Simulation summary

## pristine (100) surface of TiN, reaction [C5H9O2]* + Ru(EtCp)2 → EtCp* + [C5H9O2]Ru(EtCp)* (Ru(EtCp)2 = bis(ethylcyclopentadienyl)ruthenium) at a full inhibitor layer of pivalic acid (bound by tBuCOOH → C5H9O2* + ½ H2; 3.9 per nm²), less one molecule per cell,, 1.78 nm² supercell, gas pressure 10 Pa
transition-state theory on optB88-vdW//r2SCAN+rVV10 results
remark: not checked against measurements; a lower path may exist; a structure isn't fully relaxed; from a constrained structure, not a true saddle; with estimated vibrations
log10 of the reaction probability at 250 °C: -68.9

## clean Mo(110), reaction MoO2Cl2 → MoO2Cl* + Cl* at a full inhibitor layer of (diethylamino)trimethylsilane (bound by SiMe3(NEt2) → C4H10N* + SiC3H9*; 1.3 per nm²), less one molecule per cell,, 1.54 nm² supercell, gas pressure 10 Pa
transition-state theory on optB88-vdW//r2SCAN+rVV10 results
remark: not checked against measurements; an upper limit; with estimated vibrations
log10 of the reaction probability at 400 °C: 0.0